When 2H-NbSe2 in P63/mmc is calculated with r2SCAN+rVV10, the minimum niobium–selenium bond distance d_min is 2.61 Å.